Computed values

When a Zr2Si(110) slab (#140) (top layer 2 Zr, then Zr) is calculated with DFT-r2SCAN, the work function φ is 3.30 eV.

We ran DFT-r2SCAN on an Yb2MgS4 thiospinel(110) slab (top layer YbS1.5 (out of YbS2), then YbMgS2) and found that its work function φ is 5.40 eV.

We ran DFT-r2SCAN on a TaFeGe(101) slab (#62) (top layer TaGe, then Ta) and found that its work function φ is 4.33 eV.

We ran DFT-r2SCAN on a Mg2CoRh5B2(100) slab (#127) (top layer Rh, then Mg) and found that its work function φ is 4.07 eV.

We ran DFT-r2SCAN on a SrMgZnGe2(103) slab (#119) (top layer Zn, then Ge) and found that its work function φ is 3.79 eV.

When a Remeika phase La3Ru4Sn13(100) slab (top layer 2 Sn, then 2 Sn and LaRu4) is calculated with DFT-r2SCAN, the work function φ is 4.26 eV.

When a RuSn2(110) slab (#140) (top layer Sn, then 2 Ru) is calculated with DFT-r2SCAN, the work function φ is 4.38 eV.

When the (0001) surface of Zr6CO (R32) (ending in 3 Zr over C, 3 Zr and C) is calculated with DFT-r2SCAN, the work function φ is 4.22 eV.

We ran DFT-r2SCAN on a LaTiNbIr2(103) slab (#119) (top layer Ti, then Ir) and found that its work function φ is 3.35 eV.

When a BaNbRhAs2(101) slab (#119) (top layer Ba, then Rh) is calculated with DFT-r2SCAN, the work function φ is 1.76 eV.

When the (10-14) surface of GeSbTe3 (R-3) (ending in Te over Ge) is calculated with r2SCAN+rVV10, the work function φ is 5.16 eV.

We ran DFT-r2SCAN on a Tm2Pt(100) slab (#62) (top layer Tm, then Pt) and found that its work function φ is 2.93 eV.

We ran DFT-r2SCAN on a Zr6ZnSn(110) slab (#200) (top layer half a layer of Zr, then 2 Zr and 2 Zr) and found that its work function φ is 3.44 eV.

When a Hf3Ge(100) slab (#86) (top layer Hf, then Ge and Hf) is calculated with DFT-r2SCAN, the work function φ is 3.62 eV.

We ran DFT-r2SCAN on a Zr3O(10-10) slab (#182) (top layer Zr2O, then Zr2O) and found that its work function φ is 3.22 eV.

We ran DFT-r2SCAN on the (110) surface of Cu2FeSnS4 (P-42m) (ending in FeSnS2 over S) and found that its work function φ is 5.41 eV.

When a TbNiGe3(010) slab (#65) (top layer 2 Ge, then Ni) is calculated with DFT-r2SCAN, the work function φ is 5.26 eV.

We ran DFT-r2SCAN on a Ti3TaN(100) slab (#221) (top layer TiTa, then Ti2N) and found that its work function φ is 4.34 eV.

We ran DFT-r2SCAN on a MnRu(111) slab (#221) (top layer Ru, then Mn) and found that its work function φ is 3.96 eV.

When a LaTaGe3(0001) slab (#194) (top layer half a layer of Ta, then LaGe3) is calculated with DFT-r2SCAN, the work function φ is 3.48 eV.

We ran DFT-r2SCAN on the (110) surface of MnCoGa (I4mm) (ending in MnCoGa over MnCoGa) and found that its work function φ is 4.58 eV.

We ran DFT-r2SCAN on the (10-11) surface of Ba4SrCa8 (R-3m) (ending in Ba over Ca, Ca, Ba, Ca, Ca, Ba, Ca and Ca) and found that its work function φ is 2.44 eV.

When an Y5Rh4Ir(001) slab (#123) (top layer half a layer of Y, then Rh, Y, Rh, Y and Ir) is calculated with DFT-r2SCAN, the work function φ is 2.32 eV.

We ran DFT-r2SCAN on a NiCoCr4S8(110) slab (#216) (top layer 2 S, then 2 Cr) and found that its work function φ is 5.74 eV.